DFT results

formula & method & binding energy (BE) of the intermediate complex [kJ/mol] & energy barrier of the insertion reaction [kJ/mol] & energy of reaction [kJ/mol] \\
\hline
formation of H3Si–SiF2–PH2 from SiF2 and H3Si–PH2 by insertion & CCSD(T) at the basis limit & 12.95 & 85.64 & -127.39 \\
formation of H3Si–AlF–F by insertion of AlF into H3Si–F & CCSD(T) at the basis limit & 12.02 & 73.31 & -115.59 \\
formation of ClH2Si–SiCl2–Cl by insertion of SiCl2 into ClH2Si–Cl & MP2 (PySCF) & 14.65 & 35.39 & -145.03 \\
formation of H3Si–GaF–OH from GaF and H3Si–OH by insertion & CCSD(T) at the basis limit & 30.67 & 139.30 & 25.55 \\
formation of H3Si–CF2–OH from CF2 and H3Si–OH by insertion & CCSD(T) at the basis limit & 6.04 & 52.66 & -122.87 \\
formation of H3Si–Al(SiH3)–OH from Al(SiH3) and H3Si–OH by insertion & CCSD(T) at the basis limit & 47.12 & 1.06 & -175.80 \\